Computed values

DFT-PBEsol gives a Gd_C center in 3C-SiC (charge state +3, Gd relaxed off-center) (remark: from a small supercell, whose images affect the defect strongly) a smallest eigenvalue of the on-site force-constant matrix of Gd of 7.6 eV/Å², an on-site force constant of Gd along the intermediate principal axis of 18.9 eV/Å² and a Gd self-force constant along the stiffest principal axis of 30.0 eV/Å².

DFT-HSE06 gives a Gd_C center in cubic diamond (C) (in the q = -1 charge state) (remark: from a small supercell, whose images affect the defect strongly) a Gd self-force constant (same in all directions) of 39.3 eV/Å².